Formula	Space group	Case	Functional	Remark	Result
ZrTi$_2$Nb$_2$N$_5$ (1 1 0) surface	I4mm	t$_{film}$ = 4.4 Å	r²SCAN+D3(BJ)	-	surface energy 1.78 J/m²
Au$_3$Sn$_2$Sb (0 1 0) surface	C2/c	t$_{film}$ = 8.5 Å	r²SCAN+D3(BJ)-ATM	-	work function 4.51 eV
ScPt$_2$Zn$_3$	P6/mmm	$\mathrm{Va_{Zn}}^{0}$ defect, supercell size: 36 atoms	r²SCAN+SOC	-	density of states within about 0.4 eV of the Fermi level 0.427 states/eV per atom
hexagonal CsVCl$_3$ (10-10) surface	P6$_3$/mmc	t$_{film}$ = 12.4 Å	r2SCAN	not the ground state	ionization potential 2.96 eV